rev-vdW-DF2 run on breakdown of HCOOH already adsorbed on iridium (100) into HCO* and OH* (remark: not checked against measurements) finished: reaction energy (each species adsorbed separately) = -0.74 eV